{"compound": "NbOI3", "space_group": "C2", "method": "r2SCAN+rVV10 and r2SCAN", "stiffness coefficient c11 [GPa]": 24.4, "stiffness coefficient c12 [GPa]": 4.8, "stiffness coefficient c13 [GPa]": 5.7, "stiffness coefficient c22 [GPa]": 69.6, "stiffness coefficient c23 [GPa]": 9.9, "stiffness coefficient c33 [GPa]": 37.4}
{"compound": "Ga₅As₂PS₃", "space_group": "Pmm2, orthorhombic", "method": "r²SCAN", "stiffness coefficient c11 [GPa]": 129, "stiffness coefficient c12 [GPa]": 11.5, "stiffness coefficient c13 [GPa]": 34.3, "stiffness coefficient c22 [GPa]": 116, "stiffness coefficient c23 [GPa]": 32.2, "stiffness coefficient c33 [GPa]": 81.3}
{"compound": "BaNdGaO₄", "space_group": "P2₁2₁2₁, orthorhombic", "method": "r²SCAN", "stiffness coefficient c44 [GPa]": 57.1, "stiffness coefficient c55 [GPa]": 67.9, "stiffness coefficient c66 [GPa]": 34.3}
{"compound": "KLaSiS₄", "space_group": "P2₁, monoclinic", "method": "r2SCAN+rVV10 and r2SCAN", "stiffness coefficient c46 [GPa]": -1.2}